DFT results

[ωB97M-V//ωB97X-D3(BJ)] gas-phase reaction B(SiH3)3⁻ → B(SiH3)2 + SiH3⁻ (remark: not checked against measurements): energy of dissociation at 0 K = 4.00 eV
[r2SCAN+rVV10] bare RuAl(110), surface Ru atom (bonded to 6 Al and 4 Ru, and to Si and Cl of the adsorbate; 0.2 Å above the adsorbate-free surface's top heavy atom; one of 2 alike) beside reacted SiMe2Cl2 (split into C2H6Si (on Ru) and 2 × Cl (on Al and Ru)), coverage 1.00 per nm² (remark: other products may be lower): min. Ru-Al bond distance = 2.56 Å, distance from Ru to its farthest bonded Al neighbor = 2.71 Å, shortest Ru–Ru bond = 2.84 Å, length of the longest ruthenium–ruthenium bond = 3.12 Å, r(Ru_surf–Si_ads) = 2.39 Å, r(Ru_surf–Cl_ads) = 2.50 Å
[ωB97M-V//PBE0-D3(BJ)] the gas-phase reaction Ir(iPr-amd)3 + H2O → Ir(OH)(iPr-amd)2 + HiPr-amd, iPr-amd: N,N'-diisopropylacetamidinato (remark: not checked against measurements): enthalpy of reaction at 298 K = 131.1 kJ/mol, ΔG_rxn at 298 K and 1 bar = 106 kJ/mol, ΔG_rxn at 500 K and 1 bar = 89 kJ/mol, ΔG_rxn at 700 K and 1 bar = 73 kJ/mol
[HSE06 ΔSCF on r2SCAN+rVV10 geometries] Si(100)-(2×1), with one H on each dimer atom, C atom (in C3H8N; bonded to 3 H and N) of the adsorbed product of the step Si-H* + Hf(NEtMe)4 → Si-NEtMe* + HfH(NEtMe)3, coverage 0.85 per nm² (remark: not checked against measurements; the product may have lower forms): C 1s binding energy shift vs. C bound to 3 H and N in gaseous TEMAH = -0.56 eV
[r2SCAN with semicore states] amorphous InGaZnO_x (In/Ga/Zn molar ratio 2/2/1), Ga atom (bonded to 5 O at 1.84 to 2.24 Å), defect-free, quenched sample 1 (remark: such values missed their lab check; a learned potential made the glass): nuclear quadrupole coupling constant C_Q of ⁷¹Ga = -18.8 MHz
[rev-vdW-DF2] clean molybdenum (110) surface, ordered monolayer of the thiol C11H22S (R-SH → RS* + ½ H2, R = undec-10-enyl), 3.58 molecules per nm², 1 per cell (remark: not checked against measurements): ΔE_rxn per molecule (vs uncoated surface + gas, negative if favourable) = -3.35 eV, ΔE_rxn per unit area (vs uncoated surface + gas, negative if exothermic) = -12.0 eV/nm², Φ_bare = 4.82 eV
[scalar-relativistic MP2] isolated neutral F–Os diatomic system, lowest electronic state found, relative to the separate atoms (remark: not checked against measurements): energy relative to the separated atoms at R = 0.25 Å = 6545.5 eV, energy relative to the separated atoms at R = 0.3 Å = 4216.0 eV, energy relative to the separated atoms at R = 0.6 Å = 537.9 eV, energy relative to the separated atoms at R = 0.7 Å = 295.8 eV
[PBEsol] Q³ α-cristobalite SiO2(101) surface (4.9 SiOH nm⁻²), band of the O-H stretch of hydrogen-bonded OH bonded to Si (2 modes per cell) at the reacting site before the step Hf-O-H* + SiCl4 → Hf-O-SiCl3* + HCl (earlier: HfCl4 binds at O-H and loses Cl as HCl, then H2O replaces the grafted group's Cl with OH, releasing HCl (three times)), 1.6 nm² cell (remark: such values missed their lab check in r2SCAN+rVV10): ω_harm (intensity-weighted mean) = 3069 cm⁻¹
[r2SCAN+rVV10 on rescaled rev-vdW-DF2 geometries] Nb in place of one Ni atom 1.7 Å below the Ni/Si-terminated NiSi(111) surface, axes b < a < c (remark: the same calculation in rev-vdW-DF2 missed its lab check on pure metals; metastable, as a structure with a displaced host atom lies lower): ΔE for host + Nb(s) → host with Nb replacing one Ni + Ni(s, ferromagnetic) = 1.34 eV, impurity segregation energy, E(this site) − E(same site type 4.0 Å deep) = -0.45 eV
[PBEsol] TiSi (Pnma), W on Ti's site (remark: not checked against measurements): relative formation energy of W (most stable site = 0) under extreme Ti-rich conditions, at which a native defect forms at no energy cost = 0.90 eV, relative formation energy of W (most stable site = 0) under extreme Si-rich conditions, at which a native defect forms at no energy cost = 0.00 eV, defect formation energy relative to the lowest-energy W site, with chemical potentials halfway between their extremes = 0.00 eV
[rev-vdW-DF2] SiI2OC(CH3)(CHC(CH3)(O)) adsorbed on Si-terminated NiSi2(111) (remark: this method missed its lab check): formation energy w.r.t. CH4(g), H2O(g), SiH4(g), HI(g) and H2(g) = 1.21 eV
[LDA] P21/c monoclinic phase of HfO2 with Si dopants occupying 12.5% of cation sites, stress-free, one quasi-random Hf28Si4O64 cell (remark: not checked against measurements; the monoclinic phase is strongly distorted): shortest pseudocubic lattice parameter = 5.016 Å, b_pc (a_pc ≤ b_pc ≤ c_pc) = 5.027 Å, longest pseudocubic axis = 5.250 Å